Calculated properties

Task: estimate the GGA-PBEsol result for the band of the Ge-O stretch of OH bonded to Ge (one mode per cell) at the reacting site before the step O-H* + MoO2Cl2 → O-MoO2Cl* + HCl on Ge(100)-(2×1), with one OH and one H on each dimer, and every OH on the same side of the row (1.3 nm² cell) (remark: not checked against measurements).
Answer: IR intensity per cell with the field normal to the surface 30 km/mol

Q: What does GGA-PBEsol give for the band of the bend of SiH bonded to four Si (2 modes per cell) at the reacting site after the step BH3(g) → BH2* + H* (at an adatom and the nearest rest atom (bare Si and bare Si)) on clean Si(111)-2×2 with adatoms (slab model with a cell area of 1.5 nm²) (remark: not checked against measurements; the product may have lower forms; rough, from few k-points)?
A: The IIR per cell (in-plane, x + y) is 590 km/mol.

Task: estimate the r2SCAN+rVV10 result for the band of the N-H stretch of NH bonded to two Si (one mode per cell) at the reacting site before the step N-HfCl3* + NH3 → N-HfCl2(NH2)* + HCl (earlier: HfCl4 binds at N-H and loses Cl as HCl) on β-Si₃N₄(0001) (NH₂: 6.0 nm⁻², NH: 6.0 nm⁻²) (slab model with a cell area of 1.5 nm²) (remark: not checked against measurements).
Answer: IR intensity per cell with the field normal to the surface 13 km/mol

Task: estimate the r2SCAN+rVV10 result for the band of the bend of OH bonded to Si (mixed with the motion of the slab's own bonds; the lower in wavenumber of 2 such; one mode per cell) at the reacting site before the step O-SiH2I* + H2O → O-SiH2(OH)* + HI (earlier: SiH2I2 binds at O-H and loses I as HI) on hydroxylated (101) face of α-cristobalite SiO₂ with 4.9 OH nm⁻² present as single silanols (slab model with a cell area of 1.6 nm²) (remark: not checked against measurements; less sure, as it couples to atoms that were held).
Answer: IR intensity per cell with the field normal to the surface 6.0 km/mol

Q: What does GGA-PBEsol give for the band of the N-H stretch of hydrogen-bonded NH2 bonded to Al (one mode per cell) at the reacting site after the step N-H* + HfCl4 → N-HfCl3* + HCl on AlN(10-10) with all Al on-top sites singly occupied by NH₂ and all N on-top sites by H (slab model with a cell area of 0.9 nm²) (remark: not checked against measurements; the product may have lower forms)?
A: The IR intensity per cell with the field normal to the surface is 0.6 km/mol.

Task: estimate the rev-vdW-DF2 result for the band of the skeletal bend at Hf bonded to seven O (mixed with the skeletal bend at Mo bonded to Cl and four O; 3 modes per cell) at the reacting site after the step O-H* + MoO2Cl2 → O-MoO2Cl* + HCl on hydroxylated monoclinic HfO2(-111), with 2.3 terminal OH and 2.3 bridging OH per nm² (1.3 nm² cell) (remark: not checked against measurements; the product may have lower forms; less sure, as it couples to atoms that were held).
Answer: IR intensity per cell with the field normal to the surface 35 km/mol

Task: estimate the GGA-PBEsol result for the band of the antisymmetric deformation of SiH3 bonded to O (2 modes per cell) at the reacting site after the step O-H* + SiH3(NSi2H6) → O-SiH3* + disilazane on hydroxylated α-Al2O3(0001), with 15.3 bridging OH per nm² (1.4 nm² cell) (remark: not checked against measurements; the product may have lower forms).
Answer: IR intensity per cell with the field normal to the surface 1.4 km/mol

Q: What does GGA-PBEsol give for the band of the antisymmetric deformation of CH3 bonded to Si (6 modes per cell) at the reacting site after the step O-H* + SiMe3(NMe2) → O-SiMe3* + HNMe2 on hydroxylated wurtzite ZnO(0001) (5.6 bridging OH/nm²) (slab model with a cell area of 1.1 nm²) (remark: not checked against measurements; the slab has an unscreened polarization field; the product may have lower forms)?
A: The IR intensity per cell with the field normal to the surface is 6.2 km/mol.